monoclinic Co$_{2}$LiO$_{4}$ [P2/m, monoclinic] by r2SCAN+U → gap slope with pressure -20.3 meV/GPa, calculated gap slope with log volume 1.74 eV, calculated least direct gap slope with log volume 1.40 eV, log moment slope with log volume 1.12, hydrostatic bulk modulus 85.7 GPa
orthorhombic V$_{2}$ZrB$_{4}$ [Immm, orthorhombic] by r²SCAN → permittivity at 633 nm (ε1) 1.0, permittivity at 633 nm (ε2) 21
orthorhombic CuIr$_{5}$Ti$_{6}$ [Immm, orthorhombic] by r²SCAN → wavelength (dip in reflectance) 520 nm, reflectance (dip in reflectance) 47 %
Mg7Sn [I4/mmm] by r²SCAN → absorption of a small sphere in water (400 to 700 nm) 7.5 μm²/μm³, absorption of a small sphere in water (700 to 1350 nm) 2.1 μm²/μm³
Na2Ho2B2TeO10 [P21/c] by r²SCAN → mean electron effective mass 0.71 m_e
rhombohedral Zr$_{8}$C$_{5}$ [R$\bar{3}$m, rhombohedral] by r²SCAN → states at the Fermi level 0.30 per eV per atom
monoclinic PbLi$_{2}$Cs$_{2}$Br$_{6}$ [C2/m, monoclinic] by r2SCAN shifted to the HSE06 gap + spin-orbit coupling → onset of direct absorption at 1 per μm 4.08 eV, calculated onset above band gap 0.27 eV, onset of direct absorption at 10 per μm 4.08 eV, direct absorption at 589 nm 0.00 per μm, efficiency of an ideal solar cell 0.5 μm thick by direct absorption 0.0 %
Pr2Si2O7 [P21/c] by HSE (remark: 4f levels left out) → calculated band gap 6.85 eV
orthorhombic Zn$_{6}$Au$_{5}$Pd [Immm, orthorhombic] by r²SCAN → formation energy -0.28 eV/atom
monoclinic TcPdI$_{6}$ [C2/m, monoclinic] by HSE → calculated least direct gap 1.07 eV
orthorhombic Ga$_{3}$Pd$_{5}$ [Cmmm, orthorhombic] by r²SCAN → width of hyperbolic range 0.00 eV, mean interband ε2 from 800 to 2500 nm 35
triclinic MnMgBiO$_{6}$ [P$\bar{1}$, triclinic] by r²SCAN → hole mass (at 13° from c) 1.0 m_e, hole mass (at 2° from a) 2.7 m_e, hole mass (at 2° from the normal to the ac plane) 11 m_e
rhombohedral BeCaAsH [R$\bar{3}$m, rhombohedral] by r²SCAN → distance to the next valence band 0.00 eV
monoclinic AgBa$_{8}$N$_{2}$ [C2/m, monoclinic] by r2SCAN+rVV10 → nearest neighbours (Ba–N) 2.47 Å, nearest neighbours (Ba–Ag) 3.29 Å
tetragonal SmPrO$_{2}$Cl$_{2}$ [P4mm, tetragonal] by HSE (remark: 4f levels left out) → calculated least direct gap 6.06 eV
monoclinic C$_{14}$H$_{12}$CoN$_{4}$ [C2/c, monoclinic] by r2SCAN+rVV10 shifted to the HSE06 gap → refractive index at 589 nm (along b) 1.54, refractive index at 589 nm (along c) 1.79, refractive index at 589 nm (along a) 1.97